First-principles data

We ran r2SCAN+rVV10 on GeNTe in C2/m and found that its elastic constant (C46) is 0.1 GPa. We ran r2SCAN+rVV10 on CsLaZnTe<sub>3</sub> in #63 and found that its elastic constant (C44) is 3.1 GPa, its elastic constant (C55) is 15.8 GPa and its elastic constant (C66) is 15.1 GPa. When Cs<sub>2</sub>Hg<sub>2</sub>MnCl<sub>4</sub> in #139 is calculated with r2SCAN+rVV10, the electron effective mass is 0.45 m_e. When Sr2Mg3Zn2 in C2/m is calculated with r²SCAN, the reflectance (450 nm) is 65 %, the reflectance (550 nm) is 68 %, the reflectance (633 nm) is 71 % and the reflectance (650 nm) is 72 %. When La<sub>3</sub>Ag<sub>4</sub>In<sub>2</sub> in #12 is calculated with r²SCAN, the absorption of a small sphere in water (400 to 700 nm) is 27 μm²/μm³ and the absorption of a small sphere in water (700 to 1350 nm) is 5.9 μm²/μm³. When Au<sub>2</sub>GeP<sub>2</sub> in #12 is calculated with r²SCAN, the theoretical band gap is 0.00 eV. We ran r²SCAN on Ag<sub>4</sub>BrF<sub>3</sub> in #65 and found that its colour CIELAB (L*) is 50, its colour CIELAB (a*) is -3, its colour CIELAB (b*) is -1 and its colour CIELAB (C*) is 3. When C<sub>13</sub>H<sub>17</sub>ClN<sub>2</sub>O in #2 is calculated with r2SCAN+rVV10, the bulk modulus is 13 GPa. When Cu14ZnGe in Amm2 is calculated with r²SCAN, the electrons per atom (filled shells, Cu 3d) is 9.8, the band centre from the Fermi level (filled shells, Cu 3d) is -3.10 eV, the electrons per atom (filled shells, Zn 3d) is 10, the band centre from the Fermi level (filled shells, Zn 3d) is -8.00 eV, the electrons per atom (filled shells, Ge 4s) is 1.6 and the band centre from the Fermi level (filled shells, Ge 4s) is -9.35 eV. When La<sub>2</sub>IrAu<sub>3</sub>Al<sub>4</sub> in #115 is calculated with r²SCAN, the nearest neighbours (Au–Al) is 2.54 Å, the nearest neighbours (Ir–Al) is 2.54 Å and the nearest neighbours (La–Au) is 3.35 Å. We ran r2SCAN+rVV10 on BaSn2Te3 in C2/c and found that its electron mass (along b) is 0.14 m_e, its electron mass (at 5° from c) is 1.1 m_e and its electron mass (at 5° from the normal to the bc plane) is 2.3 m_e. We ran r2SCAN+rVV10 on MnTaTe<sub>4</sub> in #10 and found that its magnetisation is 0.28 T and its spin polarisation at Fermi level is 59 %. Experiment gives AgSbSe2 (Fm-3m) a band gap of 0.58 eV (298 K). When AgSbSe<sub>2</sub> in #8 is calculated with HSE06, the theoretical band gap is 0.00 eV. We ran r2SCAN+rVV10 on Al<sub>2</sub>S<sub>2</sub>ICl in #8 and found that its energy above hull is 46 meV/atom, its cohesive energy is 3.97 eV/atom, its density is 2.82 g/cm³ and its formation energy with spin-orbit coupling is -1.233 eV/atom. When Y<sub>4</sub>Si<sub>7</sub> in #12 is calculated with r²SCAN, the shear modulus is 38.1 GPa, the Young's modulus is 98.8 GPa, the Poisson ratio is 0.30, the density is 4.15 g/cm³, the hydrostatic bulk modulus is 80.4 GPa and the universal anisotropy index is 0.62. When Na<sub>3</sub>LiPa<sub>2</sub>Se<sub>6</sub> in #12 is calculated with r2SCAN+rVV10, the mean Bader basin volume (Na) is 9.6 Å³, the mean Bader basin volume (Li) is 4.3 Å³, the mean Bader basin volume (Pa) is 21.2 Å³ and the mean Bader basin volume (Se) is 38.5 Å³.